Computed values

- CsCdTlP2 (C2/m), lattice parameters set to CsCdInP2 values: r2SCAN mean distance to the nearest neighbour 2.784 Å, mean distance from the Tl site to its 6 nearest neighbours 2.989 Å